Q: What does HSE give for the V 2p3/2 core level of Sr3V2O8 (R-3m)?
A: The binding energy from the valence band top is 513.72 eV.

Q: What does HSE give for the Pt(4f7/2) photoemission peak of Sr2PtIrO6 (No. 12)?
A: The binding energy from the valence band top is 70.33 eV.